DFT results

Ir(111)-(2×2) with 0.25 ML of O in fcc sites, B atom (in B2H4; bonded to 2 H and B, and to O and Ir of the surface) of reacted B2H6 (split into B2H4 (on Ir and O) and 2 × H (on Ir)), adsorbate coverage of 0.98 per nm²
functional: r2SCAN+rVV10
remark: other products may be lower
bond length d(B-H): 1.40 Å
d_B-B: 1.78 Å
bond length between adsorbate B and surface O: 1.35 Å
bond length between adsorbate B and surface Ir: 2.17 Å
perpendicular height above the outermost heavy atom of the adsorbate-free substrate: 0.8 Å

B1 MgO, defect pair of interstitial H and Mg-site B, trigonal C_3v center, charge q = 0
functional: DFT-r2SCAN
B-H bond distance at the defect site: 1.137 Å
total spin magnetic moment: 0 μ_B

h-BN (P63/mmc), B on N's site next to interstitial H, at the measured lattice, charge -1, Cs symmetry
functional: DFT-HSE06
length of the shortest B–H bond at the defect center: 1.213 Å